organosilicate glass (SiCOH) with two methyl groups to three Si (modelled as Si27C18O45H54), reaction Si-O + HBr → Si-Br + H-O of one molecule with one Si-O bond, at one 1.62 Å bond picked as typical, with the attacked Si bonded to 4 O, and the leaving O to 2 Si at an angle of 139° to the bond; r2SCAN on r2SCAN+rVV10 geometries (remark: not checked against measurements; the glass is a bond-switching model); insertion energy of the intact molecule from the gas phase to a site beside the bond in the empty glass: -0.13 eV
hydrogenated amorphous SiC with 42 atomic percent hydrogen (simulated as Si40C44H60), reaction Si-C + HF → Si-F + H-C of one molecule with one Si-C bond, at one 1.89 Å bond picked as typical, with the attacked Si bonded to 4 C, and the leaving C to 2 H and 2 Si at angles of 105°, 107° and 115° to the bond; r2SCAN+rVV10 (remark: not checked against measurements; the glass is a bond-switching model); insertion energy of the intact molecule from the gas phase to a site beside the bond in the empty glass: -0.34 eV